Calculated properties

aqueous Si(NH2)3-NH2, before any attack on the bond shown by the dash | ωB97M-V/SMD//B3LYP-D4 | Wiberg bond index of the Si–N bond to the leaving group 0.80 | IAO atomic charge at the Si centre 1.73 e | IAO-derived partial atomic charge on the N being displaced -1.06 e | orbital energy of the HOMO -9.204 eV | lowest unoccupied MO energy (orbital may be spatially diffuse) 0.841 eV
third transition state in the aqueous cleavage of the Si-N bond of Si(NH2)F2-N(SiH3)2 (a cluster model of silicon nitride) by water, 3 further explicit waters, in pure water, associative path; at this point: Si-O forms | ωB97M-V/SMD//B3LYP-D4 | Wiberg bond index of the Si–N bond to the leaving group 0.68 | IAO atomic charge at the Si centre 1.90 e | IAO-derived partial atomic charge on the N being displaced -1.35 e | Wiberg bond index (WBI) for the incipient Si–O bond 0.06
first intermediate formed when OH⁻ cleaves the Si-N bond of Si(OH)3-NH2 (a silicon nitride model cluster) in water, 1 further explicit water, etchant at 1 mol/L, associative path; at this point: adduct | ωB97M-V/SMD//B3LYP-D4 | Wiberg bond index of the Si–N bond to the leaving group 0.69 | IAO atomic charge at the Si centre 1.83 e | IAO-derived partial atomic charge on the N being displaced -1.02 e
first transition state in the aqueous cleavage of the Si-N bond of Si(NH2)2F-NHSiH3 (a cluster model of silicon nitride) by water, 2 further explicit waters, in pure water, associative path; at this point: Si-O forms | ωB97M-V/SMD//B3LYP-D4 | Wiberg bond index of the Si–N bond to the leaving group 0.75 | IAO atomic charge at the Si centre 1.83 e | IAO-derived partial atomic charge on the N being displaced -1.20 e | Wiberg bond index (WBI) for the incipient Si–O bond 0.15
first intermediate in the aqueous cleavage of the Si-N bond of Si(NH2)3-NHBH2 (a cluster model of SiBN) by HF with H3O⁺, 3 further explicit waters, etchant at 1 mol/L, its parts already together, associative path; at this point: adduct | ωB97M-V/SMD//B3LYP-D4 | Wiberg bond index of the Si–N bond to the leaving group 0.71 | IAO atomic charge at the Si centre 1.75 e | IAO-derived partial atomic charge on the N being displaced -0.95 e | Wiberg bond index of the newly formed Si–O bond 0.41
eighth intermediate in the aqueous cleavage of the Si-N bond of Si(NH2)2F-NHSiH3 (a cluster model of silicon nitride) by F⁻, 6 further explicit waters, etchant at 1 mol/L, associative path; at this point: adduct | ωB97M-V/SMD//B3LYP-D4 | Wiberg bond index of the Si–N bond to the leaving group 0.36 | IAO atomic charge at the Si centre 1.80 e | IAO-derived partial atomic charge on the N being displaced -0.93 e | Wiberg bond index of the newly formed Si–O bond 0.72
second intermediate in the aqueous cleavage of the Si-N bond of Si(NH2)2(OH)-NH2 (a cluster model of silicon nitride) by F⁻, 3 further explicit waters, etchant at 1 mol/L, associative path; at this point: adduct | ωB97M-V/SMD//B3LYP-D4 | Wiberg bond index of the Si–N bond to the leaving group 0.38 | IAO atomic charge at the Si centre 1.80 e | IAO-derived partial atomic charge on the N being displaced -0.78 e | Wiberg bond index of the newly formed Si–F bond 0.48
intermediate (INT) along the aqueous-phase pathway for Si–N bond breaking by the HF2⁻ anion in the Si(OH)3-N(CH3)2 cluster model of SiCN, 3 further explicit waters, etchant at 1 mol/L, associative path; at this point: adduct | ωB97M-V/SMD//B3LYP-D4 | Wiberg bond index of the Si–N bond to the leaving group 0.42 | IAO atomic charge at the Si centre 1.89 e | IAO-derived partial atomic charge on the N being displaced -0.48 e | Wiberg bond index of the newly formed Si–F bond 0.51
the second intermediate in the aqueous cleavage of the Si-N bond of SiF3-N(SiH3)2 (a cluster model of silicon nitride) by water (helped by F⁻), 3 further explicit waters, etchant at 1 mol/L, associative path; at this point: adduct | ωB97M-V/SMD//B3LYP-D4 | Wiberg bond index of the Si–N bond to the leaving group 0.62 | IAO atomic charge at the Si centre 1.93 e | IAO-derived partial atomic charge on the N being displaced -1.32 e | Wiberg bond index of the newly formed Si–O bond 0.37
the second transition state in the aqueous cleavage of the Si-N bond of Si(OSi(OH)3)(OH)2-NHSiH3 (a cluster model of nitride with silica on it) by acid hydrolysis with H3O⁺, 3 further explicit waters, etchant at 1 mol/L, associative path; at this point: H transfer | ωB97M-V/SMD//B3LYP-D4 | Wiberg bond index of the Si–N bond to the leaving group 0.43 | IAO atomic charge at the Si centre 1.87 e | IAO-derived partial atomic charge on the N being displaced -0.93 e
second transition state in the aqueous cleavage of the Si-N bond of Si(NH2)2F-NH2 (a cluster model of silicon nitride) by F⁻, 3 further explicit waters, etchant at 1 mol/L, associative path; at this point: 2 H transfers | ωB97M-V/SMD//B3LYP-D4 | Wiberg bond index of the Si–N bond to the leaving group 0.80 | IAO atomic charge at the Si centre 1.80 e | IAO-derived partial atomic charge on the N being displaced -1.05 e
intermediate in the aqueous cleavage of the Si-N bond of Si(NH2)2F-NHSiH3 (a cluster model of silicon nitride) by HF, no further explicit waters, etchant at 1 mol/L, associative path; at this point: adduct | ωB97M-V/SMD//B3LYP-D4 | Wiberg bond index of the Si–N bond to the leaving group 0.36 | IAO atomic charge at the Si centre 1.85 e | IAO-derived partial atomic charge on the N being displaced -0.95 e
the second transition state in the aqueous cleavage of the Si-N bond of Si(NH2)3-NHSiH3 (a cluster model of silicon nitride) by H2F3⁻, 3 further explicit waters, etchant at 1 mol/L, associative path; at this point: 2 H transfers | ωB97M-V/SMD//B3LYP-D4 | Wiberg bond index of the Si–N bond to the leaving group 0.60 | IAO atomic charge at the Si centre 1.76 e | IAO-derived partial atomic charge on the N being displaced -1.10 e
TS2 of the aqueous Si(OH)3-N(CH3)2 + HF + H3O⁺ reaction (Si–N cleavage, cluster model of SiCN), 3 further explicit waters, etchant at 1 mol/L, its parts already together, associative path; at this point: Si-N breaks and H transfer | ωB97M-V/SMD//B3LYP-D4 | Wiberg bond index of the Si–N bond to the leaving group 0.07 | IAO atomic charge at the Si centre 1.99 e | IAO-derived partial atomic charge on the N being displaced -0.51 e
the third transition state in the aqueous cleavage of the Si-N bond of Si(OH)3-N(SiH3)2 (a cluster model of silicon nitride) by water, 3 further explicit waters, in pure water, associative path; at this point: Si-N breaks | ωB97M-V/SMD//B3LYP-D4 | Wiberg bond index of the Si–N bond to the leaving group 0.22 | IAO atomic charge at the Si centre 1.89 e | IAO-derived partial atomic charge on the N being displaced -1.12 e
second intermediate in the aqueous cleavage of the Si-N bond of Si(NH2)2F-NHSiH3 (a cluster model of silicon nitride) by F⁻, 4 further explicit waters, etchant at 1 mol/L, associative path; at this point: adduct | ωB97M-V/SMD//B3LYP-D4 | Wiberg bond index of the Si–N bond to the leaving group 0.75 | IAO atomic charge at the Si centre 1.81 e | IAO-derived partial atomic charge on the N being displaced -1.20 e | Wiberg bond index of the newly formed Si–O bond 0.69